Calculated properties

AlB2-type ZrB2 (P6/mmm) by DFT-PBEsol => bulk modulus B_0 251 GPa [measured: bulk modulus = 218 GPa]
MgAgAs-type LuPtSb by PET-OMAD-S (machine-learned potential) => bulk modulus B_0 102 GPa
ScGaAlN3 (No. 156) by DFT-PBEsol => bulk modulus B_0 231 GPa
ScYAlN3 (No. 156) by DFT (LDA) => bulk modulus B_0 217 GPa